First-principles data

SiHBr3* dissociation into SiHBr2* and Br* on the Si-terminated C49-TiSi2(021) surface (a < c < b) / r2SCAN+rVV10//rev-vdW-DF2 (remark: the same calculation in rev-vdW-DF2 missed its lab check; the saddle is mainly another motion than the bond's breaking; further bonds break past the saddle) / reaction barrier measured from the adsorbed reactant 0.20 eV / apparent activation energy relative to the gas-phase reactant -0.23 eV
dissociation step *MoO(OH)I2 → *MoOI2 + *OH on the (110) facet of Mo / optB88-vdW//rev-vdW-DF2 (remark: the same calculation in rev-vdW-DF2 missed its lab check; further bonds break past the saddle) / reaction barrier measured from the adsorbed reactant 0.47 eV
reaction Al(hfac)(CH3)* → Al(CH3)* + hfac* on Ru(0001), hfac: hexafluoroacetylacetonate / RPBE//rev-vdW-DF2 / reaction barrier measured from the adsorbed reactant 1.20 eV
reaction HI* → H* + I* on Mo/N-terminated β-Mo2N(001) / optB88-vdW//rev-vdW-DF2 (remark: the same calculation in rev-vdW-DF2 missed its lab check) / reaction barrier measured from the adsorbed reactant 0.14 eV / apparent activation energy relative to the gas-phase reactant -0.68 eV
breakup of surface-bound CCHCHCHC into adsorbed CHCHCHC and a C adatom on the (111) face of rhodium already carrying 4.0 nitrogen atoms per square nanometer, in-plane cell area 1.01 nm² / optB88-vdW//rev-vdW-DF2 (remark: the same calculation in rev-vdW-DF2 missed its lab check on clean surfaces' barriers) / reaction barrier measured from the adsorbed reactant 1.82 eV / coverage-induced shift of the transition-state energy from its clean-surface value, both relative to the gas phase 0.65 eV
decomposition of surface-bound CHCHO to surface-bound C2H2 and oxygen adatom on W(110) / optB88-vdW//rev-vdW-DF2 (remark: the same calculation in rev-vdW-DF2 missed its lab check) / reaction barrier measured from the adsorbed reactant 0.19 eV
SiF2I(a) → SiF2(a) + I(a) on the Si-terminated (111) face of NiSi2 / optB88-vdW//rev-vdW-DF2 (remark: the same calculation in rev-vdW-DF2 missed its lab check) / reaction barrier measured from the adsorbed reactant 0.68 eV
reaction Co(acac)3* → Co(CH3C(O)CHC(CH2)O)(acac)2* + H* on Al/Co-terminated CoAl(110), acac: acetylacetonate / RPBE//rev-vdW-DF2 (remark: the reactant is unbound in this method, so this means little) / reaction barrier measured from the adsorbed reactant 0.34 eV
elementary step Si2* → 2 Si* on NiAl(110) with mixed Al/Ni termination / rev-vdW-DF2 (remark: this method missed its lab check; the saddle has no imaginary mode on a rigid slab) / reaction barrier measured from the adsorbed reactant 0.28 eV
splitting of AlH(CH3)Br* into AlHBr* and CH3* on the Al3Ti(110) surface with aluminum as the outermost layer / optB88-vdW//rev-vdW-DF2 (remark: the same calculation in rev-vdW-DF2 missed its lab check; the saddle is mainly another motion than the bond's breaking) / reaction barrier measured from the adsorbed reactant 0.52 eV / apparent activation energy relative to the gas-phase reactant -1.29 eV
the reaction BHN(C(CH3)(NCH3))(CH3)* → Me-amd* + BH* on Cu(111), Me-amd: N,N'-dimethylacetamidinate / rev-vdW-DF2 (remark: this method missed its lab check) / reaction barrier measured from the adsorbed reactant 1.13 eV
reaction CpH* → (Cp)* + H* on Ni-terminated δ-Ni2Si(100) (axes b < a < c) / RPBE//rev-vdW-DF2 / reaction barrier measured from the adsorbed reactant 1.17 eV / apparent activation energy relative to the gas-phase reactant 0.18 eV
decomposition CH3CH2CH2CH3* → CH3CH2CH2CH2* + H* over Al-terminated γ-TiAl(110) / RPBE//rev-vdW-DF2 (remark: the reactant is unbound in this method, so this means little) / reaction barrier measured from the adsorbed reactant 1.81 eV
dissociation step *C2H5 → *CH3 + *CH2 on the (211) facet of Ir / rev-vdW-DF2 (remark: this method missed its lab check) / reaction barrier measured from the adsorbed reactant 1.01 eV
reaction Al(Me-amd)* → Al* + Me-amd* on Al-terminated θ-CuAl2(001), Me-amd: N,N'-dimethylacetamidinate / r2SCAN+rVV10//rev-vdW-DF2 (remark: the same calculation in rev-vdW-DF2 missed its lab check) / reaction barrier measured from the adsorbed reactant 0.46 eV
dissociation of adsorbed SiFCH3 into adsorbed CH3 and SiF on Si-terminated hexagonal MoSi2(10-11) / optB88-vdW//rev-vdW-DF2 (remark: the same calculation in rev-vdW-DF2 missed its lab check) / reaction barrier measured from the adsorbed reactant 1.18 eV
bond scission in adsorbed SiClF2 yielding SiF2* + Cl* on the Ni/Si termination of NiSi(010) (Miller indices for b < a < c) / r2SCAN+rVV10//rev-vdW-DF2 (remark: the same calculation in rev-vdW-DF2 missed its lab check) / reaction barrier measured from the adsorbed reactant 0.19 eV
TiHF* → TiF* + H* on N/Ti-terminated TiN(100) / rev-vdW-DF2 (remark: this method missed its lab check) / reaction barrier measured from the adsorbed reactant 1.70 eV
reaction PtCl2(CO)* → PtCl2* + CO* on Si-terminated PtSi(011) (axes b < a < c) / r2SCAN+rVV10//rev-vdW-DF2 (remark: the same calculation in rev-vdW-DF2 missed its lab check) / reaction barrier measured from the adsorbed reactant 1.38 eV
elementary step cyclo[CH2CH2CH2CH2CH2CH2]_ads → cyclo[CH2CH2CH2CH2CH2CH]_ads + H_ads at the Al-terminated RuAl(100) surface / r2SCAN+rVV10//rev-vdW-DF2 (remark: the same calculation in rev-vdW-DF2 missed its lab check) / reaction barrier measured from the adsorbed reactant 1.42 eV / apparent activation energy relative to the gas-phase reactant 0.99 eV
RhCl(PF3)* → Rh(PF3)* + Cl* step on the Si-terminated RhSi(011) slab (MnP prototype, axes b < a < c) / r2SCAN+rVV10//rev-vdW-DF2 (remark: the same calculation in rev-vdW-DF2 missed its lab check) / reaction barrier measured from the adsorbed reactant 0.43 eV